{"formula": "tetragonal ordered PbTe0.5Se0.5", "sg": "#123", "xc": "rev-vdW-DF2", "remark": "doubtful: it includes the strain energy of another functional's geometry", "energy of mixing ΔE_mix (reference states: PbSe and PbTe, both in space group Fm-3m) [meV per atom]": 35.13}